Calculated properties

With r²SCAN-D4//ωB97X-D3(BJ), we obtain for the gas-phase protolysis Ti(N(CH3)2)2Cl2 + HCl → Ti(N(CH3)2)Cl3 + HN(CH3)2 (remark: the same calculation in ωB97M-V missed its lab check on activation energies) an enthalpy of the singlet transition state relative to the separated reactants at 298 K of -28.6 kJ/mol.

With r²SCAN-D4//ωB97X-D3(BJ), we obtain for the gas-phase protolysis MoBr4 + CH3CH(CH3)OH → Mo(CH3CH(CH3)O)Br3 + HBr (remark: the same calculation in ωB97M-V missed its lab check on activation energies; the saddle lies below the separated products) a TS enthalpy relative to isolated reactants (triplet surface, T = 298 K) of -6.4 kJ/mol.

With PW6B95-D3(BJ)//ωB97X-D3(BJ), we obtain for the reaction of SiF₃OCH₃ with CH₃OH to form SiF₂(OCH₃)₂ and HF in the gas phase (remark: the same calculation in ωB97M-V missed its lab check on activation energies) an enthalpy of the singlet transition state relative to the separated reactants at 298 K of 76.0 kJ/mol.

With PW6B95-D3(BJ)//ωB97X-D3(BJ), we obtain for the gas-phase protolysis Pt(CH3)3Cp + HCOOH → Pt(HCOO)(CH3)3 + CpH (remark: the same calculation in ωB97M-V missed its lab check on activation energies; part of the path wasn't followed, so the barrier may be higher) an enthalpy of the singlet transition state relative to the separated reactants at 298 K of 74.2 kJ/mol.

With PW6B95-D3(BJ)//ωB97X-D3(BJ), we obtain for the gas-phase oxidative addition Ir(hfac)(CO) + N2H4 → Ir(hfac)(NH2)2(CO) (hfac: hexafluoroacetylacetonate) (remark: the same calculation in ωB97M-V missed its lab check on activation energies; spin-contaminated) an enthalpy of the singlet transition state relative to the separated reactants at 298 K of -16.5 kJ/mol.

Calculations on the gas-phase abstraction Al(CH3)2Cl + NH2 → Al(CH2)(CH3)Cl + NH3 with PBE0-D3(BJ)//ωB97X-D3(BJ) (remark: the same calculation in ωB97M-V missed its lab check on activation energies; the saddle lies below the separated products) yield a ΔH‡ (298 K, doublet path, vs. separated reactants) of -49.0 kJ/mol.

Calculations on the gas-phase abstraction Ga(C2H5)3 + Br → Ga(C2H4)(C2H5)2 + HBr with PW6B95-D3(BJ)//ωB97X-D3(BJ) (remark: the same calculation in ωB97M-V missed its lab check on activation energies; the saddle lies below the separated products) yield a ΔH‡ (298 K, doublet path, vs. separated reactants) of -8.5 kJ/mol.

With PW6B95-D3(BJ)//ωB97X-D3(BJ), we obtain for the homogeneous gas reaction Si(OCH₃)₄ + CH₃ → Si(OCH₂)(OCH₃)₃ + CH₄ (abstraction route) (remark: the same calculation in ωB97M-V missed its lab check on activation energies) a ΔH‡ (298 K, doublet path, vs. separated reactants) of 32.6 kJ/mol.

Calculations on the reaction of RuF₅ with CH₃CH₂OH to form Ru(CH₃CH₂O)F₄ and HF in the gas phase with PBE0-D3(BJ)//ωB97X-D3(BJ) (remark: the same calculation in ωB97M-V missed its lab check on activation energies; the saddle lies below the separated products) yield a 298 K activation enthalpy along the spin-quartet route from the free reactants of -92.0 kJ/mol.

With r²SCAN-D4//ωB97X-D3(BJ), we obtain for the gas-phase ligand exchange TaH3I2 + SiH4 → TaH4I + SiH3I (remark: not checked against measurements; the saddle lies below the separated products) an enthalpy of the singlet transition state relative to the separated reactants at 298 K of 48.0 kJ/mol.

With r²SCAN-D4//ωB97X-D3(BJ) (ωB97X-V for some structures), we obtain for the reaction of ReCl₅ with HI to form ReCl₄I and HCl in the gas phase (remark: the same calculation in ωB97M-V missed its lab check on activation energies; strong spin-orbit coupling is left out) a TS enthalpy relative to isolated reactants (triplet surface, T = 298 K) of 0.6 kJ/mol.

Calculations on the reaction of TiBr₃F with HF to form TiBr₂F₂ and HBr in the gas phase with PBE0-D3(BJ)//ωB97X-D3(BJ) (remark: the same calculation in ωB97M-V missed its lab check on activation energies) yield an enthalpy of the singlet transition state relative to the separated reactants at 298 K of 26.0 kJ/mol.

Calculations on the reaction of SiI₂(OCH₃)₂ with HI to form SiI₃OCH₃ and CH₃OH in the gas phase with ωB97M-V//ωB97X-D3(BJ) (remark: this method missed its lab check on activation energies) yield an enthalpy of the singlet transition state relative to the separated reactants at 298 K of 87.0 kJ/mol.

Calculations on the gas-phase protolysis MoI4 + N2H4 → Mo(NH2NH)I3 + HI with r²SCAN-D4//ωB97X-D3(BJ) (remark: the same calculation in ωB97M-V missed its lab check on activation energies; the saddle lies below the separated products) yield a TS enthalpy relative to isolated reactants (triplet surface, T = 298 K) of -23.3 kJ/mol.

Calculations on the abstraction reaction SiH₂Cl₂ + Br → SiHCl₂ + HBr in the gas phase with r²SCAN-D4//ωB97X-D3(BJ) (remark: the same calculation in ωB97M-V missed its lab check on activation energies; the saddle lies below the separated products) yield a ΔH‡ (298 K, doublet path, vs. separated reactants) of -6.5 kJ/mol.

With PW6B95-D3(BJ)//ωB97X-D3(BJ), we obtain for the gas-phase reaction CoCp(CO) + Si(OOH)(OSiH3)3 → CoH(OOSi(OSiH3)3)Cp(CO) (second reactant: a molecular model of a hydroperoxide; surface modeled: silica) (remark: not checked against measurements) an enthalpy of the singlet transition state relative to the separated reactants at 298 K of 66.1 kJ/mol.